First-principles data

compound & functional & remark & barrier to pass through the sheet from its deepest site [eV] \\
\hline
single Mn atom on unsupported pristine trigonal-prismatic (1H) monolayer WSe2 at 4% equibiaxial tensile strain & r2SCAN+rVV10 & not checked against measurements; assumes that the spin changes freely & 1.23 \\
one Zn atom on free-standing monolayer GaS with one S vacancy in the upper face & rev-vdW-DF2 on r2SCAN+rVV10 geometries & not checked against measurements; a lower state that displaces an atom of the sheet isn't counted & 0.88 \\